Calculated properties

We ran r2SCAN+D3(BJ) on Zn4SiGe3N8 [P1] (under uniaxial strain of +2.4% in the [010] direction, other dimensions fixed) and found that its effective mass of electrons is 0.23 m_0.
When In8P7As [Cm] ((010) biaxial strain, ε = -3%) is calculated with PBE, the effective mass of electrons is 0.04 m_0.
We ran GLLB-SC on a nanosheet of PbTiBr6 and found that its effective mass of electrons is 4.12 m_0.
When InGaAl2Sb4 [Pmm2] (under 3 GPa) is calculated with PBEsol, the effective mass of electrons is 0.13 m_0.
We ran PBEsol on CaZn3O4 [P3m1] and found that its effective mass of electrons is 0.22 m_0.
We ran r2SCAN on GaAl2BAs4 [Cm] (under uniaxial strain of +2.4% in the [100] direction, other dimensions fixed) and found that its effective mass of electrons is 0.17 m_0.
We ran r2SCAN on SnGe2O6 [C222] and found that its effective mass of electrons is 0.40 m_0.
We ran PBE+D4 on Al3P2As [P3m1] and found that its effective mass of electrons is 0.35 m_0.
We ran LDA on a nanosheet of PbO (+1% in-plane biaxial strain) and found that its effective mass of electrons is 0.38 m_0.
As measured, SiO2 (amorphous) has an electron mass of 0.5 m_e (film, tunnelling effective mass, thermally grown thin oxide, Fowler-Nordheim tunnelling). We ran PBE+D3(BJ) on beta-cristobalite SiO2 [Fd-3m] (under uniaxial strain of +3.6% in the [001] direction) and found that its effective mass of electrons is 0.59 m_0.
We ran PBE on KLaZr2O6 [P4/mmm] and found that its effective mass of electrons is 0.56 m_0.
We ran PBE on La4N2Te3 [Pnnm] and found that its effective mass of electrons is 0.67 m_0.
We ran SCAN on a nanosheet of Ge4S2SeTe (remark: doubtful: it relaxed to a cell whose proportions differ from the given one's by over 8%) and found that its effective mass of electrons is 0.37 m_0.
We ran r2SCAN on Li3InF6 [Fm-3m] and found that its effective mass of electrons is 0.70 m_0.
We ran r2SCAN on BaMgGe [F-43m] and found that its effective mass of electrons is 0.09 m_0.
We ran LDA on LiF (under uniaxial strain of +0.8% in the [001] direction) and found that its effective mass of electrons is 0.97 m_0.
When LiGaS2 [P21] is calculated with PBEsol, the effective mass of electrons is 0.36 m_0.
When Zr2TiS6 [C2/m] is calculated with rev-vdW-DF2 (remark: doubtful), the effective mass of electrons is 0.67 m_0.
When Si2P2O [Cmc21] (-1% biaxial strain in the (001) plane) is calculated with PBE+D4 (remark: doubtful: the k-points may have missed a band edge, or a crossing of bands), the effective mass of electrons is 0.38 m_0.
When calcite CaCO3 ((0001) biaxial strain, ε = +0.8%) is calculated with PBE (remark: doubtful), the effective mass of electrons is 1.89 m_0.
In the lab, unstrained WO3 (P21/c) shows an electron mass of 0.9 m_e (298 K, approximate value). We ran vdW-DF-cx on WO3 [Cmcm] (+0.8% biaxial strain in the (010) plane) and found that its effective mass of electrons is 0.33 m_0.
When MgCd3S2Se2 [Amm2] ((010) biaxial strain, ε = +2.4%) is calculated with PBEsol, the effective mass of electrons is 0.11 m_0.
We ran PBEsol on GeSi5N8 [Pm] ((010) biaxial strain, ε = -1%) and found that its effective mass of electrons is 0.49 m_0.
We ran WC on LuYO3 [P3m1] and found that its effective mass of electrons is 0.79 m_0.